Calculated properties

Within PBE0-D3(BJ)//ωB97X-D3(BJ), gaseous NbMe2⁻ (quintet, anion of: dimethylniobium) (remark: a ground state's spin is unsure) is found to have a ΔE_elec(triplet − quintet) of 0.28 eV. gaseous Mo(O)H⁻ (quintet, anion of: hydridooxomolybdenum) was studied in r²SCAN-D4//ωB97X-D3(BJ) (remark: a ground state's spin is unsure), where its ΔE_elec(triplet − quintet) equals 0.25 eV. gaseous W(NO)⁺ (quintet, cation of: nitrosyltungsten) was studied in ωB97M-V//ωB97X-D3(BJ) (remark: the triplet is spin-contaminated, so the true gap may differ much; a ground state's spin is unsure), where its ΔE_elec(triplet − quintet) equals 0.17 eV. gaseous V(SH)2⁻ (quintet, anion of: bis(sulfanyl)vanadium) was studied in ωB97M-V//ωB97X-D3(BJ) (remark: the triplet is spin-contaminated, so the true gap may differ much), where its ΔE_elec(triplet − quintet) equals 0.30 eV.